crystal, space group, functional, volume by a learned potential [Å³ per atom], formation energy by a learned potential [eV per atom], energy above rivals by a learned potential [meV per atom]
SrC6H, "R3m, No. 160", "the learned potential PET-MAD, at its own relaxed structure and not DFT's", 10.52, -0.184, -16
CaPt4Si4, I4/m, "the learned potential PET-MAD, at its own relaxed structure and not DFT's", 17.60, -0.848, 21
ordered NaGa0.5Al0.5Si, "P-6m2, No. 187", "the learned potential PET-MAD, at its own relaxed structure and not DFT's", 22.65, -0.106, 30